First-principles data

When Ga2AlBAs4 (space group P3m1, no. 156) is calculated with HSE06, the calculated band gap is 0.62 eV.

We ran LDA on Ga4Te3Se (space group P3m1) (+0.75% shear strain between [0001] and [11-20]) (remark: doubtful: the gap is so narrow that the bands may be crossed or inverted) and found that its calculated band gap is 0.13 eV.

We ran HSE06 on NaAlSe2 (space group I-42d, no. 122) and found that its calculated band gap is 3.69 eV.

We ran HSE06 on RbAlSbH (space group P3m1, no. 156) and found that its calculated band gap is 2.37 eV.